Calculated properties

[r2SCAN+rVV10] GaN(0001), with NH2 on three in four of the top Ga atoms and NH3 on the rest, after replacing 2.9 NH2 per nm² by Br, 1.05 nm² cell (remark: a rebuilt layer, which a real surface needn't reach; from a provisional projection; the polar slab has an unscreened field): Br-Ga ICOHP (avg.), added Br attached to 1 Ga = -5.61 eV, ⟨ICOBI⟩(Br–Ga), added Br, CN_Ga = 1 = 0.78